Relaxed structures from a DFT study of Y on Ga's site at the perfect basal screw dislocation in GaN (P63mc)

They can include metastable forms and reference structures, such as a clean host or a free molecule. Learned potentials proposed many of the starting structures, and made any amorphous part.

The defect in the dipole's cell (Ga287N288Y), relaxed in r2SCAN:
576
Lattice="16.6421 -15.5336 1.5917 16.5744 15.5336 -1.592 0 0 12.7345" pbc="T T T"
N 23.289 7.442 -0.684
Ga 10.354 8.081 -0.625
N 12.201 7.448 -0.474
Ga 21.454 8.087 -0.515
N 21.442 10.043 -0.495
Ga 12.207 10.668 -0.488
N 21.437 4.874 -0.408
Ga 12.211 5.493 -0.418
N 17.991 7.381 -0.412
Y 15.903 8.019 -0.393
N 15.902 10.219 -0.401
Ga 17.762 10.726 -0.397
N 15.906 4.936 -0.314
Ga 17.812 5.468 -0.328
N 17.754 12.667 -0.321
Ga 15.896 13.262 -0.299
N 12.195 2.249 -0.187
Ga 21.407 2.923 -0.247
N 17.721 2.287 -0.138
Ga 15.893 2.946 -0.147
N 15.928 -0.315 0.136
Ga 17.754 0.334 0.112
N 21.449 -0.323 0.202
Ga 12.237 0.309 0.179
N 3.86 2.278 0.21
Ga 29.744 2.914 0.194
N 17.767 -2.902 0.324
Ga 15.93 -2.266 0.299
Ga 23.255 0.349 0.276
N 26.003 2.248 0.35
N 12.247 -2.917 0.39
Ga 21.462 -2.273 0.419
N 10.427 -0.329 0.378
Ga 10.413 -2.272 0.533
N 23.298 -2.894 0.629
Ga 7.605 2.903 0.563
N 7.605 4.852 0.613
Ga 26.057 5.491 0.63
N 10.407 -5.499 0.654
Ga 23.305 -4.848 0.656
N 27.008 -5.5 0.941
Ga 6.706 -4.849 0.939
Ga 24.215 8.085 0.888
N 6.693 -2.894 0.965
Ga 24.221 2.902 1.033
N 24.227 4.851 0.984
Ga 9.434 5.488 0.966
N 9.418 7.441 0.952
Ga 27.02 -2.268 1.061
N 20.567 7.458 1.117
N 13.133 10.033 1.113
Ga 20.516 10.682 1.116
N 28.854 -2.916 1.203
Ga 4.857 -2.269 1.175
N 27.037 -0.324 1.216
N 9.388 2.244 1.242
N 13.117 4.834 1.202
Ga 20.522 5.511 1.194
Ga 13.073 8.079 1.173
Ga 18.74 8.09 1.196
N 18.673 10.046 1.186
Ga 14.964 10.72 1.208
Ga 6.644 0.351 1.319
N 18.687 4.852 1.291
Ga 14.946 5.464 1.321
N 14.966 12.659 1.292
Ga 18.667 13.281 1.283
N 4.838 -0.318 1.391
Ga 28.846 0.325 1.412
N 20.477 2.267 1.386
Ga 13.121 2.896 1.398
Ga 18.655 2.909 1.441
N 14.844 7.378 1.401
N 32.536 -0.315 1.456
Ga 1.148 0.33 1.481
N 14.968 2.281 1.457
N 15.002 -13.261 1.724
N 18.686 -0.315 1.727
Ga 15.001 0.326 1.708
Ga 20.513 0.334 1.746
Ga 18.678 -12.61 1.753
N 13.177 -0.322 1.787
N 28.813 2.268 1.776
Ga 4.792 2.928 1.841
N 18.695 -10.66 1.912
Ga 15.016 -10.029 1.921
N 15.009 -2.908 1.906
Ga 18.692 -2.266 1.906
Ga 26.987 2.909 1.945
N 13.182 -10.672 1.987
Ga 20.531 -10.02 1.999
N 15.01 -8.079 1.993
Ga 18.692 -7.437 2.009
N 18.696 -5.487 1.999
Ga 15.01 -4.858 1.994
N 20.529 -2.901 2.011
Ga 13.172 -2.271 1.955
N 24.296 -0.313 2.019
Ga 9.444 0.316 1.96
N 6.587 2.242 2.027
N 20.529 -8.071 2.096
Ga 13.171 -7.446 2.062
N 13.173 -5.498 2.075
Ga 20.536 -4.854 2.072
N 9.475 -8.091 2.237
N 9.465 -2.908 2.167
Ga 24.247 -2.257 2.231
N 27 4.852 2.182
Ga 6.656 5.49 2.194
Ga 24.226 -7.448 2.302
N 24.237 -5.493 2.27
Ga 9.476 -4.857 2.259
N 7.639 -5.493 2.51
Ga 26.075 -4.856 2.519
Ga 7.642 -2.256 2.547
N 23.297 7.441 2.507
N 26.069 -2.906 2.611
N 10.372 4.845 2.601
Ga 23.284 5.488 2.589
Ga 10.327 8.085 2.57
N 12.146 7.444 2.741
Ga 21.469 8.095 2.687
N 21.446 10.048 2.694
Ga 12.201 10.67 2.7
N 3.928 -2.9 2.768
Ga 29.77 -2.258 2.825
N 7.687 -0.313 2.758
Ga 26.054 0.319 2.817
N 23.203 2.24 2.754
Ga 10.37 2.903 2.834
N 21.444 4.872 2.783
Ga 12.201 5.495 2.772
N 17.738 7.458 2.769
Ga 15.882 8.086 2.847
N 15.899 10.042 2.784
Ga 17.741 10.68 2.786
Ga 21.409 2.922 2.939
N 15.914 4.842 2.891
Ga 17.744 5.503 2.859
N 17.735 12.633 2.86
Ga 15.898 13.279 2.893
N 29.78 -0.313 2.99
Ga 3.903 0.343 3.033
N 12.197 2.256 3.003
Ga 15.896 2.9 3.047
N 2.079 -0.306 3.05
Ga 31.608 0.323 3.065
N 17.728 2.265 3.05
N 17.757 -13.257 3.322
Ga 15.926 -12.617 3.331
N 15.927 -0.318 3.319
Ga 17.759 0.322 3.297
N 21.447 -0.321 3.387
Ga 12.238 0.313 3.366
N 3.859 2.277 3.393
Ga 29.745 2.913 3.379
N 15.938 -10.668 3.499
Ga 17.772 -10.024 3.51
N 17.768 -2.902 3.507
Ga 15.929 -2.268 3.482
Ga 23.254 0.349 3.46
N 26.004 2.247 3.534
N 21.458 -10.656 3.593
Ga 12.257 -10.033 3.603
N 17.77 -8.074 3.593
Ga 15.931 -7.441 3.585
N 15.934 -5.492 3.587
Ga 17.771 -4.852 3.582
N 12.247 -2.918 3.573
Ga 21.461 -2.272 3.603
N 10.428 -0.327 3.562
N 12.246 -8.083 3.661
Ga 21.458 -7.441 3.702
N 21.466 -5.489 3.68
Ga 12.247 -4.865 3.673
Ga 10.414 -2.27 3.717
Ga 7.603 2.902 3.747
Ga 10.407 -7.45 3.815
N 10.408 -5.499 3.838
Ga 23.304 -4.848 3.839
N 23.297 -2.893 3.812
N 7.601 4.851 3.797
Ga 26.059 5.49 3.815
N 23.293 -8.09 3.873
N 27.002 -5.497 4.126
Ga 6.71 -4.846 4.125
N 6.695 -2.892 4.15
N 9.402 7.44 4.145
Ga 24.22 8.086 4.075
Ga 27.017 -2.268 4.246
Ga 24.222 2.902 4.217
N 24.231 4.851 4.17
Ga 9.43 5.488 4.151
N 20.509 7.461 4.276
Ga 13.122 8.08 4.314
N 13.135 10.032 4.293
Ga 20.508 10.681 4.298
N 28.849 -2.917 4.388
Ga 4.858 -2.27 4.361
N 27.037 -0.324 4.4
N 9.387 2.245 4.427
N 13.143 4.856 4.382
Ga 20.508 5.511 4.371
N 14.964 7.447 4.418
Ga 18.668 8.094 4.36
N 18.667 10.045 4.369
Ga 14.973 10.68 4.378
Ga 6.644 0.35 4.503
N 18.67 4.871 4.458
Ga 14.98 5.498 4.458
N 14.973 12.628 4.463
Ga 18.659 13.269 4.461
N 4.838 -0.319 4.575
N 32.538 -0.308 4.643
Ga 28.847 0.321 4.597
N 14.964 2.262 4.647
N 20.471 2.273 4.57
Ga 13.132 2.908 4.582
Ga 18.649 2.92 4.618
Ga 1.15 0.335 4.667
N 15.002 -13.261 4.908
Ga 18.678 -12.61 4.936
N 18.687 -0.319 4.914
Ga 14.999 0.316 4.895
Ga 20.511 0.338 4.929
N 13.174 -0.326 4.972
N 28.814 2.264 4.961
Ga 4.791 2.927 5.025
N 18.695 -10.66 5.096
Ga 15.017 -10.03 5.105
N 15.009 -2.91 5.09
Ga 13.171 -2.274 5.139
Ga 18.692 -2.268 5.091
Ga 9.444 0.317 5.144
Ga 26.988 2.907 5.128
N 13.183 -10.673 5.171
Ga 20.53 -10.02 5.183
N 15.011 -8.08 5.177
Ga 13.172 -7.447 5.245
Ga 18.691 -7.438 5.192
N 18.695 -5.488 5.182
Ga 15.01 -4.859 5.177
N 20.529 -2.903 5.194
N 24.295 -0.313 5.203
N 6.586 2.241 5.211
N 20.528 -8.072 5.279
N 13.173 -5.499 5.259
Ga 20.535 -4.854 5.256
N 9.479 -8.091 5.422
Ga 9.478 -4.856 5.444
N 9.466 -2.907 5.35
Ga 24.245 -2.256 5.415
N 27.002 4.85 5.366
Ga 6.654 5.489 5.378
Ga 24.216 -7.448 5.49
N 24.234 -5.493 5.454
N 7.641 -5.492 5.695
Ga 26.072 -4.855 5.705
Ga 7.643 -2.256 5.731
N 23.277 7.443 5.682
Ga 10.35 8.081 5.74
N 26.067 -2.905 5.796
N 10.38 4.848 5.781
Ga 23.278 5.488 5.769
N 7.687 -0.313 5.942
N 23.201 2.241 5.937
Ga 12.212 5.497 5.949
N 12.188 7.446 5.892
Ga 21.439 8.092 5.852
N 21.44 10.045 5.873
Ga 12.205 10.667 5.879
N 3.923 -2.901 5.95
Ga 29.777 -2.27 6.006
Ga 26.053 0.319 6
Ga 10.373 2.905 6.016
N 21.436 4.875 5.96
Ga 17.742 5.506 6.042
N 17.743 7.458 5.959
Ga 15.902 8.096 5.969
N 15.903 10.046 5.966
Ga 17.742 10.682 5.97
N 17.736 12.633 6.045
Ga 21.406 2.925 6.121
N 15.908 4.855 6.054
Ga 15.896 13.268 6.069
N 2.077 -0.314 6.231
N 29.784 -0.321 6.173
Ga 3.901 0.34 6.216
N 12.2 2.26 6.182
N 17.725 2.271 6.23
Ga 15.892 2.908 6.222
Ga 31.608 0.326 6.251
N 17.757 -13.254 6.507
Ga 15.925 -12.617 6.515
N 15.93 -0.322 6.503
Ga 12.239 0.315 6.547
Ga 17.758 0.325 6.479
N 21.447 -0.321 6.569
Ga 23.253 0.349 6.643
N 3.858 2.275 6.577
Ga 29.744 2.914 6.563
N 15.938 -10.667 6.683
Ga 17.772 -10.024 6.694
N 17.768 -2.905 6.691
Ga 15.93 -2.271 6.666
N 10.429 -0.326 6.745
N 26.003 2.247 6.717
N 21.456 -10.657 6.777
Ga 12.258 -10.034 6.787
N 12.248 -8.084 6.845
N 17.77 -8.074 6.778
Ga 15.931 -7.442 6.769
N 15.933 -5.492 6.771
Ga 17.771 -4.855 6.766
N 12.247 -2.92 6.757
Ga 21.46 -2.271 6.786
Ga 21.454 -7.441 6.887
N 21.464 -5.489 6.864
Ga 12.247 -4.866 6.857
Ga 10.415 -2.27 6.901
Ga 7.605 2.901 6.929
Ga 10.41 -7.45 6.998
N 10.409 -5.499 7.022
Ga 23.302 -4.847 7.023
N 23.296 -2.893 6.996
N 7.604 4.851 6.978
Ga 26.058 5.489 6.996
N 23.285 -8.091 7.058
Ga 24.215 8.086 7.248
N 27.006 -5.5 7.307
Ga 6.705 -4.848 7.306
N 6.692 -2.893 7.332
N 24.229 4.85 7.348
Ga 9.432 5.488 7.33
N 9.407 7.44 7.311
Ga 27.019 -2.268 7.428
Ga 24.222 2.902 7.399
Ga 4.855 -2.27 7.543
N 14.964 7.447 7.521
N 20.509 7.46 7.457
Ga 13.122 8.082 7.483
Ga 18.668 8.094 7.543
N 13.135 10.033 7.477
Ga 20.508 10.681 7.48
N 28.852 -2.919 7.57
N 27.038 -0.324 7.583
N 9.387 2.244 7.608
N 13.143 4.856 7.565
N 18.67 4.87 7.637
Ga 14.979 5.499 7.623
Ga 20.507 5.511 7.552
N 18.667 10.045 7.554
Ga 14.972 10.68 7.556
N 14.973 12.628 7.643
Ga 18.659 13.269 7.645
Ga 6.644 0.35 7.686
N 4.838 -0.319 7.758
N 32.536 -0.315 7.824
Ga 1.148 0.33 7.849
Ga 28.848 0.319 7.78
N 14.963 2.26 7.824
N 20.471 2.272 7.752
Ga 13.132 2.907 7.764
Ga 18.649 2.919 7.798
N 15.002 -13.26 8.092
Ga 18.678 -12.61 8.121
N 18.687 -0.321 8.095
Ga 14.998 0.314 8.076
Ga 20.51 0.336 8.112
N 28.813 2.263 8.144
N 13.174 -0.329 8.153
Ga 4.792 2.927 8.209
N 18.695 -10.66 8.28
Ga 15.017 -10.029 8.289
N 15.01 -2.909 8.274
Ga 13.171 -2.276 8.322
Ga 18.692 -2.27 8.274
Ga 9.444 0.316 8.327
Ga 26.988 2.908 8.311
N 13.183 -10.673 8.356
Ga 20.53 -10.02 8.368
N 15.011 -8.08 8.361
Ga 13.172 -7.447 8.43
Ga 18.69 -7.437 8.377
N 13.174 -5.498 8.444
N 18.695 -5.487 8.367
Ga 15.01 -4.858 8.362
Ga 20.535 -4.855 8.44
N 20.529 -2.903 8.378
N 24.296 -0.313 8.386
N 6.587 2.242 8.394
N 20.527 -8.072 8.465
N 9.465 -2.907 8.533
N 27 4.851 8.548
N 9.475 -8.092 8.601
N 24.235 -5.493 8.636
Ga 9.476 -4.856 8.625
Ga 24.246 -2.256 8.598
Ga 6.657 5.489 8.561
Ga 24.22 -7.448 8.666
N 7.64 -5.493 8.874
Ga 26.073 -4.855 8.884
Ga 7.642 -2.256 8.913
Ga 23.282 5.487 8.949
N 23.291 7.441 8.858
Ga 10.332 8.085 8.912
N 26.068 -2.905 8.977
N 10.374 4.844 8.961
N 12.154 7.444 9.043
Ga 21.463 8.094 9.02
N 3.923 -2.901 9.134
N 7.687 -0.312 9.125
N 23.202 2.239 9.119
N 21.442 4.87 9.137
Ga 12.202 5.496 9.125
N 17.738 7.458 9.148
Ga 15.881 8.086 9.093
N 15.898 10.042 9.147
N 21.445 10.047 9.052
Ga 12.201 10.671 9.059
Ga 29.776 -2.269 9.188
Ga 26.053 0.319 9.183
Ga 10.372 2.902 9.198
N 15.915 4.838 9.215
Ga 17.744 5.502 9.223
Ga 17.74 10.68 9.155
N 17.734 12.634 9.23
Ga 15.898 13.282 9.245
Ga 21.408 2.922 9.302
N 2.078 -0.314 9.414
N 29.784 -0.321 9.356
Ga 3.901 0.341 9.399
Ga 31.607 0.328 9.431
N 12.198 2.252 9.36
N 17.727 2.26 9.408
Ga 15.897 2.897 9.395
N 17.756 -13.258 9.69
Ga 15.926 -12.615 9.698
N 15.926 -0.317 9.689
Ga 12.238 0.31 9.728
Ga 17.758 0.319 9.66
Ga 29.743 2.916 9.745
N 21.447 -0.323 9.752
Ga 23.254 0.348 9.827
N 3.858 2.276 9.76
N 15.938 -10.667 9.867
Ga 17.772 -10.023 9.878
N 12.247 -2.919 9.941
N 17.768 -2.901 9.875
Ga 15.928 -2.267 9.851
N 10.428 -0.328 9.929
N 26.003 2.248 9.9
N 21.458 -10.657 9.96
Ga 12.256 -10.033 9.97
N 12.245 -8.083 10.028
N 17.77 -8.074 9.962
Ga 15.931 -7.441 9.953
N 15.934 -5.491 9.955
N 21.466 -5.489 10.048
Ga 12.246 -4.866 10.041
Ga 17.771 -4.852 9.95
Ga 21.462 -2.273 9.969
Ga 21.459 -7.441 10.07
Ga 10.413 -2.271 10.084
Ga 7.605 2.903 10.113
N 23.294 -8.09 10.241
Ga 10.405 -7.451 10.18
N 10.407 -5.499 10.205
Ga 23.305 -4.848 10.207
N 23.297 -2.894 10.18
N 7.605 4.852 10.163
Ga 26.057 5.49 10.18
Ga 24.213 8.084 10.435
N 27.002 -5.497 10.489
Ga 6.708 -4.846 10.488
N 6.694 -2.892 10.515
N 24.227 4.851 10.533
Ga 9.435 5.488 10.515
N 9.419 7.442 10.503
N 14.849 7.374 10.543
Ga 27.017 -2.267 10.61
Ga 24.221 2.902 10.583
N 20.561 7.455 10.619
Ga 13.075 8.081 10.629
Ga 4.858 -2.269 10.724
N 13.116 4.833 10.744
Ga 20.518 5.507 10.729
Ga 18.737 8.09 10.704
N 13.131 10.036 10.657
N 18.673 10.046 10.735
Ga 14.963 10.721 10.726
Ga 20.515 10.683 10.662
N 28.848 -2.915 10.752
N 27.037 -0.323 10.766
N 9.388 2.245 10.793
N 18.686 4.843 10.8
Ga 14.945 5.461 10.758
N 14.963 12.663 10.813
Ga 18.666 13.283 10.822
N 4.839 -0.318 10.941
Ga 6.645 0.351 10.869
N 20.478 2.266 10.936
Ga 13.121 2.895 10.947
N 32.539 -0.305 11.003
Ga 1.15 0.338 11.029
Ga 28.847 0.323 10.961
N 14.969 2.283 11.016
Ga 18.655 2.903 10.973
N 15.001 -13.258 11.274
Ga 18.679 -12.608 11.303
N 13.178 -0.323 11.337
N 18.686 -0.314 11.282
Ga 15.001 0.329 11.265
Ga 20.514 0.333 11.297
N 28.812 2.267 11.326
Ga 4.792 2.928 11.392
N 13.182 -10.672 11.538
N 18.696 -10.659 11.463
Ga 15.016 -10.029 11.472
N 15.01 -8.079 11.544
Ga 15.01 -4.858 11.545
N 15.009 -2.909 11.459
Ga 13.172 -2.272 11.505
Ga 18.691 -2.265 11.46
Ga 9.444 0.317 11.511
Ga 26.987 2.909 11.495
Ga 20.531 -10.019 11.55
N 20.53 -8.071 11.647
Ga 13.171 -7.446 11.613
Ga 18.692 -7.437 11.56
N 13.173 -5.498 11.627
N 18.696 -5.487 11.551
Ga 20.536 -4.854 11.624
N 20.529 -2.901 11.562
N 24.296 -0.313 11.57
N 6.587 2.242 11.578
N 9.464 -2.908 11.717
N 27 4.851 11.732
Ga 6.658 5.489 11.745
N 9.474 -8.091 11.786
N 24.237 -5.494 11.821
Ga 9.475 -4.858 11.81
Ga 24.247 -2.257 11.782
Ga 24.226 -7.449 11.854
N 7.638 -5.494 12.059
Ga 26.075 -4.856 12.07
Ga 7.642 -2.256 12.098
N 10.378 4.848 12.149
Ga 23.28 5.488 12.136
N 26.07 -2.906 12.162
N 3.927 -2.898 12.316
N 7.686 -0.312 12.309
N 23.202 2.241 12.304
Ga 29.768 -2.257 12.37
Ga 26.054 0.319 12.367
Ga 10.371 2.904 12.383
N 29.779 -0.312 12.54
N 2.08 -0.304 12.594
Ga 3.904 0.345 12.582
Ga 31.608 0.324 12.617
N 17.757 -13.252 12.872
Ga 15.925 -12.616 12.882
N 15.938 -10.666 13.05
N 21.459 -10.656 13.143
Ga 17.773 -10.024 13.061
N 17.77 -8.074 13.145
Ga 15.931 -7.441 13.136
N 15.933 -5.491 13.138
Ga 17.771 -4.852 13.133
Ga 12.256 -10.033 13.154
N 12.245 -8.083 13.212
N 21.466 -5.488 13.232
Ga 12.246 -4.864 13.224
Ga 21.459 -7.441 13.253
N 23.294 -8.09 13.424
Ga 10.405 -7.45 13.365
